Simulation summary

r2SCAN+rVV10 run on Sr2As3O9I (space group P-3) finished: shear modulus = 31 GPa, Young's modulus = 78 GPa
r2SCAN+rVV10 run on CdPb2As2 (space group R-3m) finished: shear modulus = 26 GPa, Young's modulus = 67 GPa
r2SCAN+U run on Mo2O5 (space group Pmmn) finished: shear modulus = 46 GPa, Young's modulus = 122 GPa
r²SCAN run on ThVO4 (space group I41/amd) finished: shear modulus = 41 GPa, Young's modulus = 113 GPa
r2SCAN+rVV10 run on MnNb2S4 (space group P-3m1) finished: shear modulus = 43 GPa, Young's modulus = 107 GPa
r²SCAN run on Sr6Y2Al4O15 (space group C2) finished: shear modulus = 59 GPa, Young's modulus = 148 GPa
r²SCAN run on AlBO3 (space group P21/c) finished: shear modulus = 173 GPa, Young's modulus = 421 GPa
r²SCAN run on BiFe2SbO6 (space group Cmc21) finished: shear modulus = 41 GPa, Young's modulus = 103 GPa
r2SCAN+rVV10 run on CaCr2Te4 (space group Fd-3m) finished: shear modulus = 9 GPa, Young's modulus = 25 GPa
r²SCAN run on K8Os3Nb5O24 (space group Pm-3m) finished: shear modulus = 125 GPa, Young's modulus = 312 GPa
r²SCAN run on MgCo2Sn (space group Fm-3m) finished: shear modulus = 83 GPa, Young's modulus = 194 GPa
r²SCAN run on Nb2Se3 (space group P6322) finished: shear modulus = 60 GPa, Young's modulus = 147 GPa
r²SCAN run on Ba3SrCa4Si4 (space group Pm) finished: shear modulus = 21 GPa, Young's modulus = 53 GPa
r²SCAN run on GaTc3O12 (space group R3), no spin finished: shear modulus = 52.4 GPa, Young's modulus = 124 GPa
r2SCAN+rVV10 run on Sc7Zr2S11 (space group C2/m) finished: shear modulus = 63 GPa, Young's modulus = 154 GPa
r²SCAN run on CaPd6TiSe2S6 (space group R-3) finished: shear modulus = 23 GPa, Young's modulus = 63 GPa
r²SCAN run on YCoAl4 (space group Pmma) finished: shear modulus = 78 GPa, Young's modulus = 188 GPa
r²SCAN run on monoclinic germanium phosphide finished: shear modulus = 20 GPa, Young's modulus = 47 GPa
r2SCAN+rVV10 run on Co4Pd (space group R-3m) finished: shear modulus = 99 GPa, Young's modulus = 258 GPa
r2SCAN+rVV10 run on Ru2O5 (space group C2/c) finished: shear modulus = 98 GPa, Young's modulus = 248 GPa
r²SCAN run on HfTi2C2 (space group R-3m) finished: shear modulus = 50 GPa, Young's modulus = 136 GPa
r2SCAN+U run on Fe21Al9O40 (space group C2) finished: shear modulus = 74 GPa, Young's modulus = 195 GPa
r²SCAN run on Ti2Fe4GeSb (space group P4/mmm) finished: shear modulus = 92 GPa, Young's modulus = 225 GPa
r²SCAN run on HfCoNi4 (space group F-43m) finished: shear modulus = 102 GPa, Young's modulus = 262 GPa